Calculations on gaseous BiBr2 (name: bismuth dibromide) with ωB97X-D3(BJ) yield a Bi–Br distance (center to ligand) of 2.551 angstrom and an angle between two Bi–Br bonds of 99 deg.